Simulation summary

Q: What does RPBE on rescaled r²SCAN geometries give for a free-standing (100) slab, 1.75 nm thick, of CoSi in P2<sub>1</sub>3 (32 atomic layers, both faces Co/Si-terminated and cut 0.87 Å above the next Co/Si layer, with 5.2 F atoms/nm² adsorbed in an ordered layer on the top face) (remark: not checked against measurements)?
A: The fluorine adsorption energy ΔE<sub>ads</sub> per adatom (referenced to ½ F<sub>2</sub>, negative if favorable, without zero-point correction) is -3.59 eV.

Q: What does DFT (r2SCAN) give for a free-standing (11-20) slab, 0.65 nm thick, of MoP in P-6m2 (4 atomic layers, with 5.6 F atoms/nm² adsorbed in an ordered layer on the top face) (remark: not checked against measurements)?
A: The fluorine adsorption energy ΔE<sub>ads</sub> per adatom (referenced to ½ F<sub>2</sub>, negative if favorable, without zero-point correction) is -4.19 eV.

Q: What does DFT (r2SCAN) give for a free-standing (0001) slab, 1.08 nm thick, of Os in P6<sub>3</sub>/mmc (5 atomic layers, with 7.7 F atoms/nm² adsorbed in an ordered layer on the top face) (remark: not checked against measurements)?
A: The fluorine adsorption energy ΔE<sub>ads</sub> per adatom (referenced to ½ F<sub>2</sub>, negative if favorable, without zero-point correction) is -3.04 eV.

Task: estimate the PBEsol on rescaled r²SCAN geometries result for a free-standing 3.07 nm thick (111) film of Al3Sc in Pm-3m (13 atomic layers, with 3.5 F atoms/nm² adsorbed in an ordered layer on the top face) (remark: not checked against measurements).
Answer: fluorine adsorption energy ΔE<sub>ads</sub> per adatom (referenced to ½ F<sub>2</sub>, negative if favorable, without zero-point correction) -4.36 eV